Computed values

Cd4Te3Se (P-43m, #215) was studied in DFT-PBE (remark: doubtful: it includes the strain energy of another functional's geometry), where its E_mix (ref. CdTe and CdSe, both F-43m) equals 10.13 meV per atom.
Cd2TeSe (P-4m2, #115) was studied in WC (remark: doubtful: it includes the strain energy of another functional's geometry), where its E_mix (ref. CdTe and CdSe, both F-43m) equals 13.80 meV per atom.